Simulation summary

| formula | symmetry | system | method | remark | result |
|---|---|---|---|---|---|
| barium lead molybdenum oxide (Ba$_2$PbMoO$_6$) | I4/m, no. 87 | - | r²SCAN | - | reciprocal of the direction-averaged inverse hole effective mass 0.376 m0 |
| KCdCO3H | P-6m2 | - | GGA-PBEsol | doubtful | reciprocal of the direction-averaged inverse hole effective mass 3.939 m0 |
| CaSc$_2$O$_4$ (calcium scandate) | Pnma, no. 62 | [010] axis strained uniaxially by +3% | GGA-PBEsol | - | reciprocal of the direction-averaged inverse hole effective mass 1.765 m0; strain energy 9.036 meV per atom; applied uniaxial stress (σ > 0 for tension) 8.340 GPa |
| O$_6$Sb$_2$Te | Ccce, no. 68 | - | SCAN | - | reciprocal of the direction-averaged inverse hole effective mass 1.419 m0; median photon energy hν for optical transitions 5.906 eV |
| SnC2N2Se2 | P-1 | at 3 GPa | r2SCAN+rVV10 | doubtful | reciprocal of the direction-averaged inverse hole effective mass 0.747 m0 |
| rubidium mercury scandium telluride (RbHg$_2$ScTe$_4$) | I222, no. 23 | applied [010]–[100] shear of +1.5% | GGA-PBEsol | - | reciprocal of the direction-averaged inverse hole effective mass 1.148 m0; strain energy 0.319 meV per atom; shear stress τ 0.185 GPa |
| HfO$_8$P$_2$Sr | P$\bar{3}$, no. 147 | - | GGA-PBEsol | - | reciprocal of the direction-averaged inverse hole effective mass 2.122 m0; median photon energy hν for optical transitions 10.64 eV |
| Ca2MgSi2S7 | P-421m | - | GGA-PBEsol | - | reciprocal of the direction-averaged inverse hole effective mass 3.275 m0; median photon energy hν for optical transitions 6.308 eV |
| C$_2$H$_6$Se$_2$ | P2$_1$2$_1$2$_1$, no. 19 | - | rVV10 | - | reciprocal of the direction-averaged inverse hole effective mass 1.867 m0 |
| B$_2$S$_4$Sr | R$\bar{3}$, no. 148 | under biaxial strain of +3% in the (0001) plane, other dimensions fixed | r²SCAN | - | reciprocal of the direction-averaged inverse hole effective mass 1.880 m0; strain energy 12.67 meV per atom; average in-plane stress (σ$_{xx}$ + σ$_{yy}$)/2 (tensile > 0) 2.802 GPa |
| SrCaTiO4 | Cmcm | - | r²SCAN | doubtful | reciprocal of the direction-averaged inverse hole effective mass 1.430 m0 |
| SeO$_2$ (selenium dioxide) | Pmc2$_1$, no. 26 | (010) in-plane biaxial strain of +2% | rev-vdW-DF2 | doubtful: it relaxed to a cell whose proportions differ from the given one's by over 8% | reciprocal of the direction-averaged inverse hole effective mass 2.595 m0; median photon energy hν for optical transitions 6.213 eV; strain energy 1.801 meV per atom; average in-plane stress (σ$_{xx}$ + σ$_{yy}$)/2 (tensile > 0) 1.238 GPa |
| C$_7$H$_7$NO$_2$S$_4$ | P2$_1$/c, no. 14 | - | r2SCAN+D4 | doubtful | reciprocal of the direction-averaged inverse hole effective mass 4.544 m0 |
| tellurite (tellurium dioxide) | - | - | AK13 | - | reciprocal of the direction-averaged inverse hole effective mass 1.041 m0 |
| barium gallium tantalum oxide (Ba$_2$GaTaO$_6$) | Fm$\bar{3}$m, no. 225 | - | GGA-PBEsol | doubtful | reciprocal of the direction-averaged inverse hole effective mass 1.258 m0 |
| Ge$_3$H$_3$O$_6$Y | R3m, no. 160 | with the lattice vectors of ScGe$_3$O$_6$H$_3$ | vdW-DF-cx | - | reciprocal of the direction-averaged inverse hole effective mass 3.024 m0 |